Simulation summary

Compound, Space group, System, Theory, Mean outward shift of the defect site's first shell of neighbours [Å], Largest shift of a host atom [Å]
Ti3NbAl2C2, "P3m1, #156", "neutral vacant titanium site (site 2 of 3), 32-atom cell", PBEsol, 0.077, 0.077